Calculated properties

A neutral O atom on C's site in 4H-SiC(11-20) with hydrogen surface termination (simulation cell of area 1.07 nm²) was studied in r2SCAN+rVV10 (remark: this method missed its lab check; includes a rearrangement of the surface; the dopant has lost some of that site's bonds), where its segregation energy from the fifth atomic layer to the fourth atomic layer (negative if favourable) equals 0.10 eV.